[HSE06] orthorhombic Cd₃Hg₂SeS₄ in No. 44: E_mix (ref. Cd₃Hg₂Se₅ and Cd₃Hg₂S₅, both Imm2) = 8.646 meV atom⁻¹